First-principles data

r²SCAN+rVV10 shifted to the HSE06 gap predicts that TlTaS4 (C2/c) has a refractive index n along [010] at λ = 589 nm of 2.74, a refractive index for 589 nm light polarised at an angle of 4° to the a-axis of 3.20 and a refractive index n for 589 nm light polarised almost normal to the a–b plane of 3.91.
r²SCAN+rVV10 gives Mg2SnBi (No. 123) (remark: metallic, and in good metals electrons carry most of the heat) a Pugh's ductility index (B/G) of 6.00, a longitudinal speed of sound of 3.12 km/s, a shear sound velocity of 1.15 km/s, a mean sound velocity vm of 1.31 km/s, a θD of 134 K and a minimum lattice thermal conductivity κ_min of 0.36 W/(m·K).
r²SCAN+U+rVV10 gives K2TlMoCl8 (No. 10) a hole eff. mass (4° from bc-plane normal) of 14 m₀.
r²SCAN+rVV10 gives Ti3NbS8 (R-3m) a Vzz(Ti) of -2.43 ×10²¹ V/m², a η of the EFG at Ti of 0.45, an absolute value of eQV_zz/h at the titanium nucleus of 14.5 MHz, a highest nuclear quadrupole resonance frequency of titanium of 3.04 MHz, a Vzz(Nb) of -4.55 ×10²¹ V/m² and a η of the EFG at Nb of 0.01.